First-principles data

Task: estimate the r²SCAN with HSE06 band edges result for interstitial Cl in Si2CN4 [Aea2] (in the growth that favours it most, with chemical potentials relative to the elements of -1.2 eV for Cl) (remark: a lower state may be missing; not checked against measurements).
Answer: formation energy with Fermi level at valence band top (charge +1) 1.87 eV, formation energy with Fermi level at valence band top (charge 0) 2.88 eV, formation energy with Fermi level at valence band top (charge -1) 4.76 eV and formation energy with Fermi level in mid gap 1.87 eV

Task: estimate the r²SCAN with HSE06 band edges + a hydrogenic model with r²SCAN's band mass result for Ta incorporated on the Ga sublattice in GaInZnO4 [#160] (growth conditions chosen to minimise the dopant's formation energy, chemical potentials of -3.48 eV (Ta) and -0.8 eV (Ga) referenced to the elements) (remark: not checked against measurements).
Answer: formation energy with Fermi level at valence band top (charge +1) -1.29 eV and formation energy with Fermi level at valence band top (charge 0) 1.71 eV

Task: estimate the r²SCAN with HSE06 band edges result for As on N's site in YAl3N4 [Cm] (an ordered alloy, on the 2a site with 4 Al neighbours at a mean 2.02 Å, in the growth that favours it most, with chemical potentials relative to the elements of -0.75 eV for As and -1.03 eV for N) (remark: a lower state may be missing; the host itself is unstable; the chemical potentials are unsure; an unsure finite-size correction; not checked against measurements).
Answer: formation energy with Fermi level at valence band top (charge +4) -1.16 eV and formation energy with Fermi level at valence band top (charge +3) -1.25 eV

Q: What does r²SCAN with HSE06 band edges give for B incorporated on the Se sublattice in ZnSe (growth conditions chosen to minimise the dopant's formation energy, chemical potentials of 0 eV (B) and -1.7 eV (Se) referenced to the elements) (remark: an unsure finite-size correction; not checked against measurements)?
A: The formation energy with Fermi level at valence band top (charge -3) is 9.92 eV.

Q: What does r²SCAN+rVV10 with HSE06 band edges give for Mo on Sb's site in rhombohedral Sb2Te3 [R-3m] (in the growth that favours it most, with chemical potentials relative to the elements of -0.48 eV for Mo and 0 eV for Sb) (remark: an unsure finite-size correction; a lower state may be missing; not checked against measurements)?
A: The formation energy with Fermi level at valence band top (charge -1) is 2.14 eV.

Task: estimate the r²SCAN with HSE06 band edges + a polaron self-interaction correction result for K incorporated on the Al sublattice in alpha-Al2O3 (growth conditions chosen to minimise the dopant's formation energy, chemical potentials of -2.77 eV (K) and -6.62 eV (Al) referenced to the elements) (remark: not converged with the cell's size; not checked against measurements).
Answer: formation energy with Fermi level at valence band top (charge -1) 9.29 eV

Q: What does r²SCAN with HSE06 band edges give for Co at an interstitial site in corundum-type Ga2O3 (optimal growth conditions for doping, Co at 0 eV on a chemical-potential scale where the pure element is 0) (remark: a lower state may be missing; the defect may not keep this charge in a larger cell; an unsure finite-size correction; not checked against measurements)?
A: The formation energy with Fermi level at valence band top (charge +5) is -6.18 eV.

Task: estimate the r²SCAN+rVV10 with HSE06 band edges result for Cu at an interstitial site in orthorhombic GeSe (optimal growth conditions for doping, Cu at -0.21 eV on a chemical-potential scale where the pure element is 0) (remark: a lower state may be missing; the defect may not keep this charge in a larger cell; not checked against measurements).
Answer: formation energy with Fermi level at valence band top (charge +3) 0.93 eV and formation energy with Fermi level at valence band top (charge +2) 0.60 eV

Q: What does r²SCAN with HSE06 band edges give for Ce on Ge's site in zinc-blende GeSi [F-43m] (with chemical potentials relative to the elements of 0 eV for Ce and 0 eV for Ge) (remark: not converged with the cell's size; not checked against measurements)?
A: The formation energy with Fermi level at valence band top (charge +2) is 2.45 eV, the formation energy with Fermi level at valence band top (charge +1) is 2.05 eV, the formation energy with Fermi level at valence band top (charge 0) is 2.45 eV, the formation energy with Fermi level at valence band top (charge -1) is 2.89 eV, the formation energy with Fermi level at valence band top (charge -2) is 4.36 eV and the formation energy with Fermi level in mid gap is 2.35 eV.

Task: estimate the r²SCAN with HSE06 band edges result for Er incorporated on the La sublattice in A-La2O3 (μ_Er = 0 eV and μ_La = 0 eV, referenced to the elements) (remark: the defect may not keep this charge in a larger cell; the guest's 4f shell is frozen; not checked against measurements).
Answer: formation energy with Fermi level at valence band top (charge -2) 10.59 eV

Q: What does r²SCAN with HSE06 band edges give for Sr incorporated on the Pb sublattice in orthorhombic ZrPbO3 (Wyckoff site 4h, coordinated by 8 O at an average distance of 2.73 Å, under the growth conditions most favorable for the defect, Δμ_Sr = -5.67 eV and Δμ_Pb = -1.39 eV relative to the elements) (remark: not checked against measurements)?
A: The formation energy with Fermi level at valence band top (charge 0) is -0.09 eV, the formation energy with Fermi level at valence band top (charge -1) is 4.06 eV, the formation energy with Fermi level at valence band top (charge -2) is 7.52 eV and the formation energy with Fermi level in mid gap is -0.09 eV.

Q: What does r²SCAN+rVV10 with HSE06 band edges give for La incorporated on the B sublattice in hexagonal BN (growth conditions chosen to minimise the dopant's formation energy, chemical potentials of -2.61 eV (La) and -1.77 eV (B) referenced to the elements) (remark: not converged with the cell's size; not checked against measurements)?
A: The formation energy with Fermi level at valence band top (charge +1) is 3.77 eV, the formation energy with Fermi level at valence band top (charge 0) is 4.76 eV, the formation energy with Fermi level at valence band top (charge -1) is 9.74 eV and the formation energy with Fermi level in mid gap is 4.76 eV.

Q: What does r²SCAN with HSE06 band edges give for Cl at an interstitial site in Al7InN8 [#8] (ordered alloy, Cl chemical potential of -1.95 eV with respect to elemental chlorine) (remark: a lower state may be missing; not converged with the cell's size; not checked against measurements)?
A: The formation energy with Fermi level at valence band top (charge +1) is 4.78 eV, the formation energy with Fermi level at valence band top (charge 0) is 7.80 eV, the formation energy with Fermi level at valence band top (charge -1) is 11.13 eV and the formation energy with Fermi level in mid gap is 7.04 eV.

Q: What does r²SCAN with HSE06 band edges + a polaron self-interaction correction give for Ti incorporated on the Zr sublattice in ZrHfO4 [#65] (growth conditions chosen to minimise the dopant's formation energy, chemical potentials of -7.8 eV (Ti) and -9.04 eV (Zr) referenced to the elements) (remark: the host itself is unstable; the chemical potentials are unsure; not checked against measurements)?
A: The formation energy with Fermi level at valence band top (charge +1) is -0.42 eV.

Task: estimate the r²SCAN+rVV10 with HSE06 band edges result for B at an interstitial site in CdI2-type HfS2 (optimal growth conditions for doping, B at -0.16 eV on a chemical-potential scale where the pure element is 0) (remark: a lower state may be missing; the guest may have taken a host atom's site; not converged with the cell's size; not checked against measurements).
Answer: formation energy with Fermi level at valence band top (charge +3) -1.46 eV and formation energy with Fermi level in mid gap 1.32 eV

Q: What does HSE give for P incorporated on the Mg sublattice in rutile MgF2 [#136] (using elemental reference phases for the atomic chemical potentials) (remark: not checked against measurements)?
A: The formation energy with Fermi level at valence band top (charge -2) is 24.36 eV and the formation energy with Fermi level at valence band top (charge -3) is 32.91 eV.

Q: What does r²SCAN with HSE06 band edges give for substitutional Ni in cubic diamond (C) (growth conditions chosen to minimise the dopant's formation energy, chemical potentials of 0 eV (Ni) and 0.12 eV (C) referenced to the elements) (remark: not checked against measurements)?
A: The formation energy with Fermi level at valence band top (charge +1) is 6.09 eV, the formation energy with Fermi level at valence band top (charge 0) is 7.87 eV, the formation energy with Fermi level at valence band top (charge -1) is 10.59 eV, the formation energy with Fermi level at valence band top (charge -2) is 15.45 eV and the formation energy with Fermi level in mid gap is 7.87 eV.

Q: What does r²SCAN with HSE06 band edges give for Co at an interstitial site in cassiterite (SnO2) (optimal growth conditions for doping, Co at 0 eV on a chemical-potential scale where the pure element is 0) (remark: a lower state may be missing; not converged with the cell's size; an unsure finite-size correction; not checked against measurements)?
A: The formation energy with Fermi level at valence band top (charge +4) is -4.64 eV.

Task: estimate the HSE result for interstitial Fe in GaAl7N8 [Cm] (an ordered alloy, with the pure elements as reservoirs) (remark: a lower state may be missing; a hybrid suits this metal reservoir poorly; not checked against measurements).
Answer: formation energy with Fermi level at valence band top (charge -2) 16.88 eV

Task: estimate the r²SCAN+rVV10 with HSE06 band edges result for Mg incorporated on the Mo sublattice in 2H-MoSe2 (growth conditions chosen to minimise the dopant's formation energy, chemical potentials of -2.88 eV (Mg) and -2.13 eV (Mo) referenced to the elements) (remark: a lower state may be missing; not checked against measurements).
Answer: formation energy with Fermi level at valence band top (charge -3) 6.29 eV

Q: What does r²SCAN with HSE06 band edges give for Si incorporated on the O sublattice in rhombohedral YOF (growth conditions chosen to minimise the dopant's formation energy, chemical potentials of -0.2 eV (Si) and -5.53 eV (O) referenced to the elements) (remark: not checked against measurements)?
A: The formation energy with Fermi level at valence band top (charge +2) is -1.97 eV, the formation energy with Fermi level at valence band top (charge +1) is 2.28 eV, the formation energy with Fermi level at valence band top (charge -1) is 10.81 eV, the formation energy with Fermi level at valence band top (charge -2) is 15.71 eV and the formation energy with Fermi level at valence band top (charge -3) is 22.14 eV.

Task: estimate the r²SCAN+rVV10 with HSE06 band edges result for Mo at an interstitial site in ZnTe (optimal growth conditions for doping, Mo at 0 eV on a chemical-potential scale where the pure element is 0) (remark: a lower state may be missing; an unsure finite-size correction; not checked against measurements).
Answer: formation energy with Fermi level at valence band top (charge +3) 1.90 eV

Task: estimate the r²SCAN with HSE06 band edges result for Fe incorporated on the Al sublattice in AlAs (growth conditions chosen to minimise the dopant's formation energy, chemical potentials of 0 eV (Fe) and -1.03 eV (Al) referenced to the elements) (remark: not checked against measurements).
Answer: formation energy with Fermi level at valence band top (charge 0) 0.99 eV, formation energy with Fermi level at valence band top (charge -1) 2.23 eV, formation energy with Fermi level at valence band top (charge -2) 4.69 eV and formation energy with Fermi level in mid gap 0.99 eV

Q: What does r²SCAN with HSE06 band edges give for F incorporated on the O sublattice in LiNbO3-type TaLiO3 (growth conditions chosen to minimise the dopant's formation energy, chemical potentials of -4.59 eV (F) and -4.2 eV (O) referenced to the elements) (remark: not checked against measurements)?
A: The formation energy with Fermi level at valence band top (charge +1) is -3.82 eV and the formation energy with Fermi level in mid gap is -1.10 eV.

Task: estimate the r²SCAN+rVV10 with HSE06 band edges result for O at an interstitial site in alpha-As2Se3 (optimal growth conditions for doping, O at -1.94 eV on a chemical-potential scale where the pure element is 0) (remark: a lower state may be missing; not checked against measurements).
Answer: formation energy with Fermi level at valence band top (charge 0) 1.26 eV, formation energy with Fermi level at valence band top (charge -1) 2.73 eV, formation energy with Fermi level at valence band top (charge -2) 4.04 eV and formation energy with Fermi level in mid gap 1.26 eV

Q: What does r²SCAN with HSE06 band edges + a polaron self-interaction correction give for Sr on Mg's site in MgO [Fm-3m] (in the growth that favours it most, with chemical potentials relative to the elements of -0.08 eV for Sr and -0.11 eV for Mg) (remark: not checked against measurements)?
A: The formation energy with Fermi level at valence band top (charge +1) is 2.27 eV.

Task: estimate the r²SCAN with HSE06 band edges result for K incorporated on the C sublattice in 3C-SiC (growth conditions chosen to minimise the dopant's formation energy, chemical potentials of -0.28 eV (K) and -0.59 eV (C) referenced to the elements) (remark: not converged with the cell's size; not checked against measurements).
Answer: formation energy with Fermi level at valence band top (charge +2) 7.48 eV, formation energy with Fermi level at valence band top (charge +1) 9.11 eV and formation energy with Fermi level at valence band top (charge 0) 11.26 eV

Q: What does r²SCAN with HSE06 band edges give for K incorporated on the Y sublattice in cubic Y2O3 [#206] (at the 8a Wyckoff position, CN = 6 (O), d_avg = 2.28 Å, growth conditions most favourable for incorporation, Δμ(K) = -1.83 eV, Δμ(Y) = -8.04 eV, zero = pure element) (remark: not checked against measurements)?
A: The formation energy with Fermi level at valence band top (charge -2) is 6.39 eV and the formation energy with Fermi level in mid gap is 0.74 eV.

Task: estimate the r²SCAN with HSE06 band edges + a hydrogenic model with r²SCAN's band mass result for F on O's site in wurtzite ZnO [P63mc] (in the growth that favours it most, with chemical potentials relative to the elements of -3.9 eV for F and -3.28 eV for O) (remark: not checked against measurements).
Answer: formation energy with Fermi level at valence band top (charge 0) 0.41 eV

Task: estimate the r²SCAN with HSE06 band edges result for interstitial Cr in beta-Si3N4 [P63/m] (in the growth that favours it most, with chemical potentials relative to the elements of 0 eV for Cr) (remark: a lower state may be missing; not checked against measurements).
Answer: formation energy with Fermi level at valence band top (charge +2) -1.50 eV, formation energy with Fermi level at valence band top (charge +1) 0.27 eV, formation energy with Fermi level at valence band top (charge 0) 5.39 eV, formation energy with Fermi level at valence band top (charge -1) 10.50 eV, formation energy with Fermi level at valence band top (charge -2) 16.02 eV and formation energy with Fermi level at valence band top (charge -3) 20.87 eV

Task: estimate the r²SCAN+rVV10 with HSE06 band edges result for S on Te's site in α-GeTe [R3m] (in the growth that favours it most, with chemical potentials relative to the elements of -0.6 eV for S and -0.08 eV for Te) (remark: not checked against measurements).
Answer: formation energy with Fermi level at valence band top (charge 0) 0.37 eV, formation energy with Fermi level at valence band top (charge -2) 2.37 eV and formation energy with Fermi level in mid gap 0.37 eV

Task: estimate the r²SCAN with HSE06 band edges result for Ti incorporated on the B sublattice in Al7BN8 [#8] (ordered alloy, under the most favorable growth conditions for the defect, Δμ_Ti = -1.89 eV and Δμ_B = -0.74 eV relative to the elemental phases) (remark: the host itself is unstable; the chemical potentials are unsure; not converged with the cell's size; not checked against measurements).
Answer: formation energy with Fermi level at valence band top (charge +1) -3.97 eV, formation energy with Fermi level at valence band top (charge 0) -0.53 eV, formation energy with Fermi level at valence band top (charge -1) 3.90 eV and formation energy with Fermi level in mid gap -1.42 eV